First-principles data

- gallium monophosphide (GaP), Zn-Zn pair (Zn<sub>Ga</sub>–Zn<sub>Ga</sub>), charge -1, spin 1/2, about C2v symmetry: PBEsol on HSE06 geometries (remark: probably depends on the cell's size) net spin on all the Ga atoms 0.11 electrons, net spin on all the P atoms 0.83 electrons, net spin on all the Zn atoms 0.06 electrons